Simulation summary

At the r2SCAN+SOC level, Ir6Cd3Al2Ga [Cmmm] shows a computed E_gap of 0.00 eV. At the DD-r2SCANH level, RhGaLi₂O₄ [No. 10] (in the unit cell of Li₂InRhO₄) shows a computed E_gap of 4.01 eV. At the HSE06 hybrid DFT level, ordered GaP₀.₅Sb₀.₅ [No. 160] ((0001) in-plane biaxial strain of +2.4%) shows a computed E_gap of 0.19 eV. According to r2SCAN+rVV10, Ti3Se3S2Te [P1] has a computed E_gap of 0.00 eV. At the HSE06 hybrid DFT level, InCoSc₂ [No. 123] ((100) in-plane biaxial strain of -1.5%) shows a computed E_gap of 0.00 eV. According to GGA-PBEsol, Zn2SeS [P-4m2] has a computed E_gap of 1.55 eV. According to HSE06 hybrid DFT, Rh₅Ge₃ [No. 65] (in the unit cell of Rh₅Sn₃) has a computed E_gap of 0.00 eV. In experiments on unstrained Rh5Ge3 (Pbam), the band gap is 0 eV (a metal, no gap). According to HSE06 hybrid DFT, Pb₃SnBa₂O₆ [No. 1] has a computed E_gap of 2.34 eV. According to PBE0, CdCu₂SiSSe₃ [No. 8] has a computed E_gap of 2.36 eV. At the WC level, VNb₂HfC₄ [No. 139] shows a computed E_gap of 0.00 eV. At the r2SCAN meta-GGA level, PtMo₃Nb₄ [No. 47] ((001) in-plane biaxial strain of +1.5%) shows a computed E_gap of 0.00 eV. According to evGW0@r2SCAN, Ge2Te5 [C2/m] has a computed E_gap of 0.34 eV. According to HISS, ZnCuRhMg [No. 47] has a computed E_gap of 0.00 eV. According to M06-SX, In₂AuIr [No. 225] has a computed E_gap of 0.00 eV. At the HSE06 hybrid DFT level, MgSr₂Ba [No. 99] shows a computed E_gap of 0.00 eV. At the MS2 level, TiHf₄Sc [No. 38] shows a computed E_gap of 0.00 eV. According to GW (G₀W₀@HSE06), Cu3AgCl4 [I-42m] (-0.8% biaxial strain in the (001) plane) has a computed E_gap of 2.44 eV. At the TASK level, LaNiBi2 [P4/nmm] shows a computed E_gap of 0.00 eV. According to HSE06 hybrid DFT, NiYSb [No. 216] has a computed E_gap of 0.48 eV. According to r2SCAN meta-GGA, GaCaSr₂N₃ [No. 123] ([110]–[001] shear strain: +5.4%) (remark: doubtful: the gap is so narrow that the bands may be crossed or inverted) has a computed E_gap of 0.03 eV. According to r2SCAN meta-GGA, ordered InAs₀.₇₅Sb₀.₂₅ [No. 160] ((0001) in-plane biaxial strain of -1%) has a computed E_gap of 0.00 eV. At the HSE06 hybrid DFT level, Zr₂ScN₃ [No. 71] shows a computed E_gap of 0.00 eV. According to mBEEF, HgAu₂SiSe₂Te₂ [No. 42] has a computed E_gap of 0.00 eV. According to B3PW91, BSi₂As [No. 122] has a computed E_gap of 1.09 eV.